First-principles data

[GGA-PBEsol] bare Si(100), with buckled dimers (p(2×2)), band of the symmetric C-H stretch of CH2 bonded to C and N (the higher in wavenumber of 2 such; one mode per cell) at the reacting site after the step Hf(NEtMe)4 → Hf(NEtMe)3* + NEtMe*, 1.2 nm² cell (remark: the product may have lower forms): bond length averaged over the stretching bonds = 1.112 Å